Cs4RbU3O12 [Im-3m]
functional: DFT-r2SCAN
mean Bader basin volume (Cs): 31.0 Å³
mean Bader basin volume (Rb): 22.1 Å³
mean Bader basin volume (U): 14.6 Å³
mean Bader basin volume (O): 15.2 Å³

MnFe5Al6 [Cmmm]
functional: DFT-r2SCAN
mean Bader basin volume (Mn): 14.8 Å³
mean Bader basin volume (Fe): 16.0 Å³
mean Bader basin volume (Al): 10.1 Å³

CuNiF5 [Immm]
functional: r2SCAN+U
mean Bader basin volume (Cu): 6.7 Å³
mean Bader basin volume (Ni): 9.6 Å³
mean Bader basin volume (F): 13.5 Å³

RbCO2N5 [Cc]
functional: DFT-r2SCAN
mean Bader basin volume (Rb): 27.4 Å³
mean Bader basin volume (C): 6.0 Å³
mean Bader basin volume (O): 16.3 Å³
mean Bader basin volume (N): 13.1 Å³

ScBr2Cl [C2/m]
functional: r2SCAN+rVV10
mean Bader basin volume (Sc): 10.0 Å³
mean Bader basin volume (Br): 36.5 Å³
mean Bader basin volume (Cl): 32.0 Å³

Sr3O(OH)4 [P-3m1]
functional: r2SCAN+rVV10
mean Bader basin volume (Sr): 17.3 Å³
mean Bader basin volume (O): 19.5 Å³
mean Bader basin volume (H): 3.1 Å³

ScPt5B [P4/mmm]
functional: DFT-r2SCAN
mean Bader basin volume (Sc): 8.9 Å³
mean Bader basin volume (Pt): 17.2 Å³
mean Bader basin volume (B): 6.7 Å³

Sr6Y3Cu8FeO22 [P2/m]
functional: r2SCAN+U
mean Bader basin volume (Sr): 16.2 Å³
mean Bader basin volume (Y): 11.7 Å³
mean Bader basin volume (Cu): 9.7 Å³
mean Bader basin volume (Fe): 6.7 Å³
mean Bader basin volume (O): 12.3 Å³

Ag12InAl3 [P4/mmm]
functional: DFT-r2SCAN
mean Bader basin volume (Ag): 18.2 Å³
mean Bader basin volume (In): 18.2 Å³
mean Bader basin volume (Al): 12.0 Å³

La2Ga3Al3 [Pm]
functional: DFT-r2SCAN
mean Bader basin volume (La): 23.8 Å³
mean Bader basin volume (Ga): 23.5 Å³
mean Bader basin volume (Al): 19.2 Å³

VSe2F5 [P-1]
functional: r2SCAN+U+rVV10
mean Bader basin volume (V): 6.3 Å³
mean Bader basin volume (Se): 25.1 Å³
mean Bader basin volume (F): 13.9 Å³

perovskite TbVO3 [Pnma]
functional: r2SCAN+U
mean Bader basin volume (Tb): 13.3 Å³
mean Bader basin volume (V): 7.7 Å³
mean Bader basin volume (O): 11.9 Å³